Calculated properties

1. Ba1 N2 Si1 [I4̄2d]: PET-MAD-S 1.6 (machine-learned potential) lowest ω_opt(Γ) (< 0 if imaginary) 20.35 cm⁻¹
2. ordered TaAs₀.₄P₀.₆ [P6̄m2]: PET-OMat-S (machine-learned potential) (remark: without LO-TO splitting) highest-frequency Γ mode without LO–TO splitting 395 cm⁻¹
3. Hg1 S5 Sn4 [R3̄m], with the lattice vectors of PbSn₄S₅: DFT (PBEsol) (remark: without LO-TO splitting) highest-frequency Γ mode without LO–TO splitting 212 cm⁻¹
4. CuAu-I ordered InGaAs2 [P-4m2], +3% uniaxial strain along [001]: PET-OMat-S+D3(BJ) (machine-learned potential) elastic strain energy 4.142 meV/atom, σ_uniaxial (tensile > 0) 1.771 GPa
5. Ca1 La1 Se2 [P4/mmm]: DFT (r2SCAN) average volume per atom 27 Å³ per atom
6. BeInAlS4 [I-4]: DFT (PBEsol) mean high-frequency relative permittivity 5.749, n∞ (orientational average) 2.398, refractive index difference ne − no -0.032
7. Au1 Cu2 Mg1 [I4/mmm]: TPSS enthalpy of formation -0.2 eV per atom
8. K1 Li1 S1 [P4/nmm]: DFT (PBEsol) average volume per atom 21 Å³ per atom